Simulation summary

Zr4Fe2Pt2Bi3Sb [C2] by DFT-HSE06 => ⟨d⟩ from the Pt site to its 8 NNs 2.775 Å